1. Y2CTe (P63/mmc): r2SCAN+rVV10 volume per atom 22.2 Å3/atom
2. (110) CsCl-type lithium auride surface (Pm-3m): DFT-r2SCAN (remark: on (110), next to Au) final-state energy for H2 dissociation onto adjacent sites (r2SCAN) -0.07 eV
3. Co6AlSi (P4/mmm): DFT-r2SCAN net spin moment 1.13 μB per atom
4. (210) half-Heusler hafnium nickel stannide surface, spin-unpolarized: DFT-r2SCAN γ_surf 2.20 J m-2
5. calcium vanadium antimonide CaV3Sb4 (Fmmm): DFT-r2SCAN formation energy per atom -0.42 eV atom⁻¹
6. ZnBeGe2N4 (Pc): DFT-r2SCAN mass per unit volume 5.59 g/cm^3, formation energy ΔEcp relative to the most competing phases 23 meV/atom, cohesion energy 4.55 eV atom⁻¹
7. zirconium phosphide Zr3P (P42/n), (110) surface: DFT-r2SCAN workfunction 3.09 eV
8. HfZrGeO6 (P321): DFT-r2SCAN bulk modulus 210 GPa
9. MnIr2 intermetallic (Cm): r2SCAN, from the Fermi surface ⟨ωp⟩ 3.51 eV
10. Sr2LaMoO5N (Cmc21): DFT-HSE06 calculated VBM–CBM gap 4.38 eV
11. (100) GeSiSe3 surface (C2/m): r2SCAN+D4 γ_surf 0.24 J m-2
12. Re3Co intermetallic (Pmmn), (010) surface: RPBE adsorption energy of atomic nitrogen at the GGA-RPBE level -1.22 eV
13. ordered ZrSe1.5S1.5 (P21/m): DFT-r2SCAN bulk modulus 29 GPa
14. famatinite (Cu3SbS4): DFT-r2SCAN mass per unit volume 4.72 g/cm^3, formation energy ΔEcp relative to the most competing phases 15 meV/atom, cohesion energy 3.57 eV atom⁻¹, density of states at the Fermi level 0.12 per eV per atom; vs measured: density = 4.687 g/cm³ (famatinite, 298 K, mineral, pycnometric)
15. (11-20) ZnAlSbSe surface (R3m), slab: large: the study of adsorption in HSE06 (starting from r2SCAN's structures) E_ads of CO (HSE06) -0.46 eV
16. BeWN2 (P63mc), (20-21) surface: r2SCAN+rVV10 (remark: may be polar) γ_surf 2.97 J m-2
17. ordered Mg0.25Zn0.75Se (P-43m): the study of doping limits (r2SCAN+rVV10, against HSE06's band edges) p-type pinning level E_pin − E_VBM -0.17 eV, upper limit of the Fermi level under n-type doping, measured down from the CBM -0.05 eV, max(n-type doping limit below CBM, p-type doping limit above VBM) -0.05 eV
18. Ho5Pt4 intermetallic (Pnma), (001) surface: DFT-r2SCAN γ_surf 1.27 J m-2
19. Ag2SnBr4 (I4/mmm): DFT-HSE06 calculated Eg (direct) 1.53 eV
20. manganese scandium tantalum oxide Mn2ScTaO6 (R3), pair: Mn Sc: PET-OMATPES, in a cluster expansion on structures that the potential relaxed and DFT didn't ordering energy from an MLIP-based cluster expansion 10 meV/atom
21. (111) Hf8ON2 surface (C2/m): DFT-r2SCAN workfunction 3.32 eV
22. nevskite (bismuth monoselenide), (0001) surface: r2SCAN+D4 workfunction 4.86 eV
23. zirconium ruthenium boride ZrRuB (P-62m), (11-21) surface: DFT-r2SCAN γ_surf 2.70 J m-2
24. (101) orthorhombic cobalt ditelluride surface: DFT-r2SCAN γ_surf 0.39 J m-2